First-principles data

FeZnAl2 [P4/mmm] by r²SCAN → unscreened free-carrier plasma energy ħω_p 4.42 eV, lowest principal unscreened plasma frequency 4.08 eV, energy of the lowest plasmon mode 17.93 eV, absorptance averaged over the solar spectrum in the opaque limit 40 %, luminous transmittance of a 10 nm thick film 19 %, bandwidth of hyperbolic dispersion 0.00 eV